Computed values

HfTi2VO8 (Pm, monoclinic) was studied in HSEsol, where its largest atomic spin magnetic moment equals 0.783 Bohr magnetons.
Within PET-MAD-S 1.6 (machine-learned potential), NbSi4C5 (P3m1) is found to have a lowest optical phonon frequency at Γ (imaginary shown as negative) of 101.3 cm⁻¹.
Experiment gives Nb2O5 (phase not stated) at ambient pressure a density of 4.55 g/cm³. Within DFT-PBE, Nb2O5 (I4/mmm, tetragonal) (at 1.5 GPa) is found to have a unit cell dimension a of 5.257 Å, a unit-cell edge length c of 9.577 Å, a ρ_calc of 3.336 g/cm3, an average nearest-neighbour interatomic distance of 1.910 Å and an avg. NN distance at the Nb site (5 neighbors) of 1.919 Å.
Within PET-MAD-S 1.6 (machine-learned potential), SiGe7 (Amm2, orthorhombic) (uniaxial strain ∥ [010]: +2%) (remark: without LO-TO splitting) is found to have a maximum zone-center phonon frequency (no LO-TO splitting) of 379 cm⁻¹.